DFT results

CaZrO₃ (calcium zirconate) in No. 161, holes; HSE06+SOC; Seebeck coefficient S at T = 300 K and doping concentration 1e+18 cm⁻³: 797 μV K⁻¹; Seebeck coefficient S at T = 300 K and doping concentration 1e+19 cm⁻³: 598 μV K⁻¹; Seebeck coefficient S at T = 300 K and doping concentration 1e+20 cm⁻³: 401 μV K⁻¹; Seebeck coefficient S at T = 300 K and doping concentration 1e+21 cm⁻³: 210 μV K⁻¹
cubic struvite analogue CsMgAsO₄·6H₂O, holes; r2SCAN+SOC (remark: The holes are so heavy that they may hop rather than move in bands, which the calculation assumes); Seebeck coefficient S at T = 300 K and doping concentration 1e+18 cm⁻³: 779 μV K⁻¹; Seebeck coefficient S at T = 300 K and doping concentration 1e+19 cm⁻³: 580 μV K⁻¹; Seebeck coefficient S at T = 300 K and doping concentration 1e+20 cm⁻³: 382 μV K⁻¹; Seebeck coefficient S at T = 300 K and doping concentration 1e+21 cm⁻³: 186 μV K⁻¹
chalcopyrite silver thiogallate in No. 122, holes; HSE06+SOC; Seebeck coefficient S at T = 300 K and doping concentration 1e+18 cm⁻³: 534 μV K⁻¹; Seebeck coefficient S at T = 300 K and doping concentration 1e+19 cm⁻³: 342 μV K⁻¹; Seebeck coefficient S at T = 300 K and doping concentration 1e+20 cm⁻³: 188 μV K⁻¹; Seebeck coefficient S at T = 300 K and doping concentration 1e+21 cm⁻³: 88 μV K⁻¹
TaMnFeGe in No. 216, electron carriers; r2SCAN+SOC (remark: The undoped crystal's own electrons and holes change the coefficient by 10 μV/K or more up to 10¹⁹ per cm³ at 600 K and up to 10²⁰ at 900 K, and the second set's often at heavier doping and lower temperature too. Those values, of which some even have their sign reversed, hang on the gap, and on giving electrons and holes the same relaxation time. HSE06 gives these bands a gap of 1.21 eV); Seebeck coefficient S at T = 300 K and doping concentration 1e+18 cm⁻³: -505 μV K⁻¹; Seebeck coefficient S at T = 300 K and doping concentration 1e+19 cm⁻³: -311 μV K⁻¹; Seebeck coefficient S at T = 300 K and doping concentration 1e+20 cm⁻³: -153 μV K⁻¹; Seebeck coefficient S at T = 300 K and doping concentration 1e+21 cm⁻³: -109 μV K⁻¹
AgGaP₂S₆ in No. 5, holes; HSE06+SOC; Seebeck coefficient S at T = 300 K and doping concentration 1e+18 cm⁻³: 565 μV K⁻¹; Seebeck coefficient S at T = 300 K and doping concentration 1e+19 cm⁻³: 370 μV K⁻¹; Seebeck coefficient S at T = 300 K and doping concentration 1e+20 cm⁻³: 196 μV K⁻¹; Seebeck coefficient S at T = 300 K and doping concentration 1e+21 cm⁻³: 79 μV K⁻¹
BaAl₂Te₄ in No. 125, holes; r2SCAN+SOC; Seebeck coefficient S at T = 300 K and doping concentration 1e+18 cm⁻³: 525 μV K⁻¹; Seebeck coefficient S at T = 300 K and doping concentration 1e+19 cm⁻³: 332 μV K⁻¹; Seebeck coefficient S at T = 300 K and doping concentration 1e+20 cm⁻³: 164 μV K⁻¹; Seebeck coefficient S at T = 300 K and doping concentration 1e+21 cm⁻³: 44 μV K⁻¹
Al₂SiO in No. 122, electron carriers; r2SCAN+SOC (remark: The undoped crystal's own electrons and holes change the coefficient by 10 μV/K or more up to 10²⁰ per cm³ at 300 K, up to 10²⁰ at 600 K and up to 10²⁰ at 900 K, and the second set's often at heavier doping and lower temperature too. Those values, of which some even have their sign reversed, hang on the overlap, and on giving electrons and holes the same relaxation time. r2SCAN can close a real gap. HSE06 gives these bands no gap); Seebeck coefficient S at T = 300 K and doping concentration 1e+18 cm⁻³: 18 μV K⁻¹; Seebeck coefficient S at T = 300 K and doping concentration 1e+19 cm⁻³: 18 μV K⁻¹; Seebeck coefficient S at T = 300 K and doping concentration 1e+20 cm⁻³: 12 μV K⁻¹; Seebeck coefficient S at T = 300 K and doping concentration 1e+21 cm⁻³: -15 μV K⁻¹
Y₂CrN₄ in No. 11, electron carriers; r2SCAN+SOC; Seebeck coefficient S at T = 300 K and doping concentration 1e+18 cm⁻³: -590 μV K⁻¹; Seebeck coefficient S at T = 300 K and doping concentration 1e+19 cm⁻³: -392 μV K⁻¹; Seebeck coefficient S at T = 300 K and doping concentration 1e+20 cm⁻³: -199 μV K⁻¹; Seebeck coefficient S at T = 300 K and doping concentration 1e+21 cm⁻³: -52 μV K⁻¹
SrAu2F8 in I422, holes; HSE06+SOC (remark: The holes are so heavy that they may hop rather than move in bands, which the calculation assumes); Seebeck coefficient S at T = 300 K and doping concentration 1e+18 cm⁻³: 791 μV K⁻¹; Seebeck coefficient S at T = 300 K and doping concentration 1e+19 cm⁻³: 592 μV K⁻¹; Seebeck coefficient S at T = 300 K and doping concentration 1e+20 cm⁻³: 396 μV K⁻¹; Seebeck coefficient S at T = 300 K and doping concentration 1e+21 cm⁻³: 210 μV K⁻¹
Li₃P₇ (trilithium heptaphosphide) in No. 19, electron carriers; r2SCAN+SOC; Seebeck coefficient S at T = 300 K and doping concentration 1e+18 cm⁻³: -628 μV K⁻¹; Seebeck coefficient S at T = 300 K and doping concentration 1e+19 cm⁻³: -432 μV K⁻¹; Seebeck coefficient S at T = 300 K and doping concentration 1e+20 cm⁻³: -246 μV K⁻¹; Seebeck coefficient S at T = 300 K and doping concentration 1e+21 cm⁻³: -93 μV K⁻¹
Bi₂ScAlO₆ in No. 14, holes; HSE06+SOC; Seebeck coefficient S at T = 300 K and doping concentration 1e+18 cm⁻³: 597 μV K⁻¹; Seebeck coefficient S at T = 300 K and doping concentration 1e+19 cm⁻³: 399 μV K⁻¹; Seebeck coefficient S at T = 300 K and doping concentration 1e+20 cm⁻³: 209 μV K⁻¹; Seebeck coefficient S at T = 300 K and doping concentration 1e+21 cm⁻³: 71 μV K⁻¹
chalcopyrite Ga₂SbAs, electron carriers; HSE06+SOC; Seebeck coefficient S at T = 300 K and doping concentration 1e+18 cm⁻³: -145 μV K⁻¹; Seebeck coefficient S at T = 300 K and doping concentration 1e+19 cm⁻³: -114 μV K⁻¹; Seebeck coefficient S at T = 300 K and doping concentration 1e+20 cm⁻³: -81 μV K⁻¹
MoO₃ (molybdenum(VI) oxide) in No. 7, electron carriers; r2SCAN+SOC; Seebeck coefficient S at T = 300 K and doping concentration 1e+18 cm⁻³: -572 μV K⁻¹; Seebeck coefficient S at T = 300 K and doping concentration 1e+19 cm⁻³: -374 μV K⁻¹; Seebeck coefficient S at T = 300 K and doping concentration 1e+20 cm⁻³: -177 μV K⁻¹; Seebeck coefficient S at T = 300 K and doping concentration 1e+21 cm⁻³: -28 μV K⁻¹
Ba₂Nb₂O₇ in No. 36, holes; HSE06+SOC; Seebeck coefficient S at T = 300 K and doping concentration 1e+18 cm⁻³: 734 μV K⁻¹; Seebeck coefficient S at T = 300 K and doping concentration 1e+19 cm⁻³: 536 μV K⁻¹; Seebeck coefficient S at T = 300 K and doping concentration 1e+20 cm⁻³: 336 μV K⁻¹; Seebeck coefficient S at T = 300 K and doping concentration 1e+21 cm⁻³: 129 μV K⁻¹
Ba₃SrO₄ in No. 65, electron carriers; r2SCAN+SOC; Seebeck coefficient S at T = 300 K and doping concentration 1e+18 cm⁻³: -474 μV K⁻¹; Seebeck coefficient S at T = 300 K and doping concentration 1e+19 cm⁻³: -285 μV K⁻¹; Seebeck coefficient S at T = 300 K and doping concentration 1e+20 cm⁻³: -133 μV K⁻¹; Seebeck coefficient S at T = 300 K and doping concentration 1e+21 cm⁻³: -37 μV K⁻¹
Al₄TiO₈ in No. 12, holes; r2SCAN+SOC (remark: The holes are so heavy that they may hop rather than move in bands, which the calculation assumes); Seebeck coefficient S at T = 300 K and doping concentration 1e+18 cm⁻³: 742 μV K⁻¹; Seebeck coefficient S at T = 300 K and doping concentration 1e+19 cm⁻³: 543 μV K⁻¹; Seebeck coefficient S at T = 300 K and doping concentration 1e+20 cm⁻³: 346 μV K⁻¹; Seebeck coefficient S at T = 300 K and doping concentration 1e+21 cm⁻³: 154 μV K⁻¹